Computed values

rev-vdW-DF2 run on layer of F adatoms on Si-terminated PtSi (011) (axes b < a < c), 1.58 nm² cell (remark: lies above a mixture of thinner and denser layers in rev-vdW-DF2; may be far too high, as forms that rebuild the surface were set aside) finished: work function (5.7 per nm²) = 6.25 eV, mean Bader charge per adsorbate (5.7 per nm²) = -0.84 e
r2SCAN-D4//ωB97X-D3(BJ) run on gas-phase dissociation Hmmp → mmp + H, parent molecule: 1-methoxy-2-methyl-2-propanol, mmp: 1-methoxy-2-methyl-2-propoxyl radical (remark: not checked against measurements) finished: bond dissociation energy at 0 K = 4.21 eV
ωB97X-D3(BJ) run on the gas-phase insertion SiH(N(CH3)2)3 + SiH2 → CH3N(CH3)Si(N(CH3)2)(SiH3)N(CH3)CH3 finished: reaction entropy at 298 K and 1 bar = -146.6 J/(mol K), zero-point contribution to the reaction enthalpy = 13.3 kJ/mol
r2SCAN+rVV10 run on bare W(110), full inhibitor layer of trimethylamine (bound by NMe3 → C3H8N* + ½ H2), 1.48 nm² cell, 3.4 molecules per nm² (remark: its electronic state is in doubt) finished: mean length of the N-W bonds to the surface = 2.33 Å, mean length of the C-W bonds to the surface = 2.41 Å, mean Bader charge of a molecule's largest adsorbed fragment = -0.60 e, change in the cell's dipole moment from the uninhibited surface (positive if its positive end points outward) = 2.21 e Å
r2SCAN with spin–orbit coupling + a Boltzmann size-effect model run on Nb2SnC MAX phase (P63/mmc), averaged over orientations, single crystal with fully diffuse surfaces (remark: not checked against measurements; its bulk resistivity comes from a calculation that missed its lab check) finished: thin-film resistivity at 295 K (5 nm thick) = 33.3 μΩ cm, thin-film resistivity at 295 K (10 nm thick) = 26.8 μΩ cm, thin-film resistivity at 295 K (20 nm thick) = 23.4 μΩ cm, thin-film resistivity at 295 K (50 nm thick) = 21.5 μΩ cm
DFT (r2SCAN) run on hexagonal gallium mononitride, As_N-As_N pair, charge 0, atom: Ga with 2 N at 1.91 Å and 2 As at 2.25 to 2.26 Å, 2.3 Å from the defect finished: Bader charge of Ga (ground state) = 1.18 e, change in the Bader charge of Ga (from the perfect crystal) = -0.43 e
r2SCAN+rVV10 run on amorphous HfO2 with 6.7 OH per nm², reaction [C5H7O2]* + HfCp2Me2 → Me* + [C5H7O2]Hf(C5H5)2Me* (HfCp2Me2 = bis(cyclopentadienyl)dimethylhafnium) at a full inhibitor layer of acetylacetone (enol) (bound by Hacac + OH* → C5H7O2* + H2O; 3.3 per nm²), 1.19 nm² cell (remark: not checked against measurements; a higher saddle may lie on the way; an unconfirmed saddle; one patch of a glass that a learned potential made) finished: transition-state energy (relative to the separated reactants) = 1.20 eV, activation barrier (from the adsorbed state) = 1.84 eV
RPBE on r2SCAN geometries run on MoP (P-6m2), Ru migration by the vacancy mechanism, on Mo's site, paired with a vacancy of Mo, rich limits set by the pure elements or spontaneous vacancies, ignoring other compounds (remark: the same calculation in r2SCAN missed its lab check; a structure wasn't relaxed in its final electronic state; a saddle isn't fully relaxed; diffusion in real samples may be far faster) finished: activation energy of diffusion with equilibrium vacancies (Mo-rich) = 5.65 eV, activation energy of diffusion with equilibrium vacancies (P-rich) = 4.40 eV
RPBE//r2SCAN+rVV10 run on 4.4 HF/nm² adsorbed on fluorinated α-Al2O3(0001) with an initial bridging-F coverage of 15.3 nm⁻², 1.37 nm² cell (remark: a rebuilt layer, which a real surface needn't reach) finished: shift of the vacuum level from the unmodified surface (against the potential deep in the slab) = -0.31 eV
r2SCAN ΔSCF run on amorphous HfO2 layer contacted on both sides by W(110), O atom (bonded to 2 Hf at 1.98 to 2.00 Å and 1 W at 2.12 Å; 2.2 Å into the amorphous HfO2 from the electrode's outer plane) in a stack (remark: atoms' shifts narrowly missed their lab check; one small model of the interface; the stack has a lower, rebuilt form; the oxide's binding energies are probably too high) finished: core-level O 1s binding energy (from the Fermi level, calibrated to one measured line) = 530.94 eV
rev-vdW-DF2 run on substitutional Zn at the Ru site 0.2 Å below the Ru/Si-terminated (110) surface of CsCl-type RuSi (remark: this method missed its lab check on pure metals) finished: substitution energy (Zn taken from solid Zn, Ru returned to solid Ru) = 1.03 eV, segregation energy (from the like site 4.2 Å deep, negative if this site is favored) = -1.73 eV
r2SCAN+rVV10 run on HNEtMe adsorbed on bare Ge(100), with buckled dimers (p(2×2)), coverage 0.78 per nm², intact finished: net Bader charge on the adsorbate = 0.12 e, vacuum level shift on adsorption = -0.89 eV
r2SCAN + a Boltzmann size-effect model run on 4H-Ag (P63/mmc), (10-11) top surface, current along [-12-10], single crystal with fully diffuse surfaces (remark: not checked against measurements) finished: square-wire resistivity at 295 K (5 nm wide) = 13.5 μΩ cm, square-wire resistivity at 295 K (10 nm wide) = 8.08 μΩ cm, square-wire resistivity at 295 K (20 nm wide) = 5.23 μΩ cm
CCSD(T)//ωB97X-D3(BJ) run on electron-impact ion-pair formation from gas-phase SeOF3 giving SeF3⁺ and O⁻ (remark: not checked against measurements) finished: thermochemical threshold energy at 0 K = 9.95 eV
LAK + Boltzmann transport with a constant mean free path run on L12 TiRh3, r2SCAN structure (remark: the same calculation in r2SCAN missed its lab check) finished: ordinary weak-field Hall coefficient at 295 K (negative if electron-like) = 1.37 ×10⁻¹⁰ m³/C
DFT (r2SCAN) run on Σ77 (645)[11-2] symmetric tilt grain boundary in CsCl-type RhAl (remark: not checked against measurements) finished: grain boundary energy = 1.726 J/m², excess volume per area = 0.45 Å
PBE0-D3(BJ) run on the gas-phase reaction BiMe3 + H2O → BiMe2(OH) + CH4 finished: magnitude of the transition state's imaginary frequency = 1155 cm-1, O-H distance in the transition state (breaking bond) = 1.139 Å, Bi-C distance in the transition state (breaking bond) = 2.716 Å, C-H distance in the transition state (forming bond) = 1.490 Å, Bi-O distance in the transition state (forming bond) = 2.352 Å
B2GP-PLYP-D3(BJ)//ωB97X-D3(BJ) run on gas-phase ion-pair formation e⁻ + TaCl5(NMe3) → TaCl4(NMe3)⁺ + Cl⁻ + e⁻ (remark: not checked against measurements) finished: thermochemical threshold energy at 0 K = 6.49 eV
RPBE on rescaled PBEsol geometries run on cubic metallic rhodium(301) slab (Fm-3m), unreconstructed, vicinal to (100) (remark: not checked against measurements) finished: surface energy = 2.29 J/m²
r2SCAN+rVV10 run on amorphous Si3N4 surface with 4.3 NH2 nm⁻² and 4.3 NH nm⁻², reaction AcOH → OAc* + H* (by O-H scission, opening one of the surface's Si-N bonds; AcOH = acetic acid), 1.16 nm² cell (remark: this method missed its lab check on barriers; its edge-sharing tetrahedra may be unusually reactive; one patch of a glass that a learned potential made; the slab has a lower form) finished: activation barrier (from the adsorbed state) = 0.47 eV, transition-state energy (relative to the separated reactants) = -0.55 eV
ωB97M-V//ωB97X-D3(BJ) run on gas-phase reaction Hf(N(CH3)2)3Cp + C6H5OH → Hf(OC6H5)(N(CH3)2)3 + CpH, second reactant: a molecular model of a phenolic hydroxyl; surface modeled: an oxidised carbon mask, or a resist (remark: not checked against measurements) finished: activation enthalpy at 298 K (from separated reactants, singlet path) = 47.0 kJ/mol
r2SCAN+rVV10 run on amorphous SiO2 film surface with an areal OH density of 4.1/nm², reaction O-H* + HfCp(NMe2)3 → O-Hf(C5H5)(NMe2)2* + HNMe2 (HfCp(NMe2)3 = (cyclopentadienyl)tris(dimethylamido)hafnium) at a full inhibitor layer of 1,3-dimethylimidazol-2-ylidene (bound by IMe + H* → C5H9N2*; 0.7 per nm²), 1.45 nm² cell (remark: not checked against measurements; one patch of a glass that a learned potential made; the slab has a lower form) finished: reaction energy (from the separated reactants to the adsorbed products) = -2.15 eV
r2SCAN with HSE06 band edges run on C-type yttrium(III) oxide, point defect Ru_i (remark: a lower state may be missing; less sure for a partly filled d or f shell; a charge may not be stable; an unsure finite-size correction; the carriers may be the host's own; the host's gap may be too narrow) finished: transition level above valence band (+5/+4) = 0.22 eV, transition level below conduction band (+5/+4) = 5.43 eV
r2SCAN with semicore states run on InGaZnO4 in the amorphous phase, O atom (bonded to 2 In, 1 Ga and 1 Zn at 2.04 to 2.25 Å), defect-free, quenched sample 7 (remark: such values missed their lab check; a learned potential made the glass) finished: quadrupole coupling C_Q of ¹⁷O = -2.42 MHz